Simulation summary

α-Al2O3 [R-3c], Hf on Al's site next to Y on Al's site, charge 0, spin 1/2, about C3 symmetry, nucleus: Al with 6 O at 1.84 to 2.01 Å, 3.53 Å from the atom with the most spin, mean of 3 alike by r²SCAN on HSE06 geometries (remark: the isotropic part lacks core polarization) => ²⁷Al Fermi contact coupling A_iso 2.61 MHz, ²⁷Al dipolar hyperfine coupling b (A_∥ = a_iso + 2b) 0.48 MHz
wurtzite AlN, carbon replacing nitrogen paired with gallium replacing aluminum (C_N–Ga_Al), charge +1, spin 1, about C1 symmetry, nucleus: Al with 3 N at 1.85 to 1.86 Å and 1 C at 2.09 Å, 2.09 Å from the atom with the most spin by PBEsol on HSE06 geometries (remark: the isotropic part lacks core polarization) => ²⁷Al Fermi contact coupling A_iso 2.28 MHz, ²⁷Al dipolar hyperfine coupling b (A_∥ = a_iso + 2b) 7.26 MHz